Calculated properties

[G0W0 from r2SCAN] tetragonal MgZnSnO4 (space group P4_122), gap: G0W0: calculated least direct gap by G0W0, before the exciton = 4.95 eV
[G0W0 from r2SCAN] elpasolite Cs2NaHoCl6 (remark: 4f levels left out): calculated least direct gap by G0W0, before the exciton = 8.66 eV
[G0W0 from r2SCAN] rhombohedral Sm2H4Se (space group R-3m) (remark: 4f levels left out): calculated least direct gap by G0W0, before the exciton = 2.84 eV
[G0W0 from r2SCAN] C6ON4 (space group P21/c): calculated least direct gap by G0W0, before the exciton = 8.46 eV
[G0W0 from r2SCAN] ZrCoBi (space group F-43m): calculated least direct gap by G0W0, before the exciton = 1.73 eV
[G0W0 from r2SCAN] tetragonal SrSn3Te4 (space group P4/mmm): calculated least direct gap by G0W0, before the exciton = 0.59 eV
[G0W0 from r2SCAN] SnO(SO4) (space group C2/c): calculated least direct gap by G0W0, before the exciton = 6.12 eV
[G0W0 from r2SCAN] Sr2GeO4 (space group P21/c): calculated least direct gap by G0W0, before the exciton = 6.59 eV
[G0W0 from r2SCAN] RhBO3 (space group R-3c): calculated least direct gap by G0W0, before the exciton = 2.88 eV
[G0W0 from r2SCAN] monoclinic Bi2(SeO3)2(SeO4) (space group C2/c): calculated least direct gap by G0W0, before the exciton = 5.82 eV
[G0W0 from r2SCAN] orthorhombic CaNdAlO4 (space group Cmcm), gap: G0W0 (remark: 4f levels left out): calculated least direct gap by G0W0, before the exciton = 5.74 eV
[G0W0 from r2SCAN] monoclinic NdBr2Cl (space group Pm) (remark: 4f levels left out): calculated least direct gap by G0W0, before the exciton = 5.90 eV
[G0W0 from r2SCAN] Rb2LiScCl6 (space group Fm-3m): calculated least direct gap by G0W0, before the exciton = 7.19 eV
[G0W0 from r2SCAN] cubic K3BiO3 (space group P2_13), gap: G0W0: calculated least direct gap by G0W0, before the exciton = 5.63 eV
[G0W0 from r2SCAN] GaAl2N3 (space group Cm), gap: G0W0: calculated least direct gap by G0W0, before the exciton = 5.27 eV
[G0W0 from r2SCAN] trigonal CaZn2F6 (space group P-31m): calculated least direct gap by G0W0, before the exciton = 9.69 eV
[G0W0 from r2SCAN] triclinic Sr3Ga4O9 (space group P-1): calculated least direct gap by G0W0, before the exciton = 5.59 eV
[G0W0 from r2SCAN] SrNdAlO4 (space group I4mm) (remark: 4f levels left out): calculated least direct gap by G0W0, before the exciton = 5.93 eV
[G0W0 from r2SCAN] orthorhombic PtGeS (space group Pca2_1): calculated least direct gap by G0W0, before the exciton = 2.04 eV
[G0W0 from r2SCAN] LiNbO3-type lithium tantalate: calculated least direct gap by G0W0, before the exciton = 5.96 eV
[G0W0 from r2SCAN] orthorhombic hafnia (space group Pca2_1): calculated least direct gap by G0W0, before the exciton = 6.79 eV
[G0W0 from r2SCAN] elpasolite K2NaScF6 (space group Fm-3m): calculated least direct gap by G0W0, before the exciton = 11.63 eV
[G0W0 from r2SCAN] orthorhombic NaSi2N3 (space group Cmc2_1): calculated least direct gap by G0W0, before the exciton = 6.69 eV
[G0W0 from r2SCAN] Hf2TiO6 (space group Pbcn), gap: G0W0: calculated least direct gap by G0W0, before the exciton = 5.51 eV
[G0W0 from r2SCAN] PrAlO3 (space group R-3c) (remark: 4f levels left out): calculated least direct gap by G0W0, before the exciton = 6.48 eV
[G0W0 from r2SCAN] cubic beryllium nitride: calculated least direct gap by G0W0, before the exciton = 5.41 eV
[G0W0 from r2SCAN] PrGaO3 (space group Pnma) (remark: 4f levels left out): calculated least direct gap by G0W0, before the exciton = 6.16 eV
[G0W0 from r2SCAN] cubic Ca4Nb6O19 (space group I23): calculated least direct gap by G0W0, before the exciton = 3.75 eV
[G0W0 from r2SCAN] Hf3TiO8 (space group I-42m): calculated least direct gap by G0W0, before the exciton = 5.80 eV